{"formula": "Ni2PtGa", "sg": "P4/mmm", "xc": "r2SCAN meta-GGA", "largest site-resolved magnetic moment [μB]": 0.51, "magnetisation μ0M [T]": 0.22, "abs(P(EF)) [%]": 55, "FM stabilisation energy against the most favourable competing order [meV per magnetic atom]": 37}
{"formula": "YFeSi", "sg": "P4/nmm", "xc": "r2SCAN meta-GGA", "computed bandgap energy [eV]": 0.00}
{"formula": "RaZn2O3", "sg": "Immm", "xc": "r2SCAN meta-GGA", "volume per atom [Å³ per atom]": 13.8}
{"formula": "ZrTiPd", "sg": "Amm2", "xc": "r2SCAN meta-GGA", "modulus of rigidity (G) [GPa]": 46, "Young's modulus E [GPa]": 123}
{"formula": "LiHg2GaS4", "sg": "I-42m", "xc": "r2SCAN+rVV10", "volume per atom [Å³ per atom]": 22.6}
{"formula": "Mg2IrCu3", "sg": "R-3m", "xc": "r2SCAN meta-GGA", "average formation energy E_f for a vacancy set [eV]": 1.55}
{"formula": "MgHgSi2P4 (110) surface", "sg": "I-4", "case": "against: GaP", "xc": "r2SCAN+rVV10", "remark": "from the mean of two faces 0.4 eV apart", "semilocal IP [eV]": 5.68, "semilocal EA [eV]": 3.92}
{"formula": "antiperovskite Sr3PbO", "xc": "r2SCAN meta-GGA", "crystal density [g/cc]": 5.85, "ΔE vs. competing phases [meV per atom]": -46, "crystal binding energy relative to isolated atoms [eV/atom]": 3.88}
{"formula": "MnIr2", "sg": "Cm", "case": "(20-1) surface", "xc": "the study of adsorption in BEEF-vdW (on RPBE's structures)", "σ_BEEF-vdW(ΔE_ads(O)) [eV]": 0.27}
{"formula": "α-NaFeO2-type SrHfN2", "sg": "R-3m", "xc": "r2SCAN+rVV10", "volume per atom [Å³ per atom]": 14.2}
{"formula": "aluminum monoxycarbide (Al2CO)", "sg": "R-3m", "case": "Fe(i) center", "xc": "the study of a defect (r2SCAN, against HSE06's band edges)", "defect formation energy at mid-gap under the most favorable growth conditions [eV]": 4.69, "midgap interstitial formation energy E_form relative to the elemental phase [eV]": 4.54}
{"formula": "cobalt antimony sulfide (CoSbS)", "sg": "Pbca", "case": "(010) facet, spin polarisation off", "xc": "r2SCAN+rVV10", "specific surface energy [J/m2]": 1.14}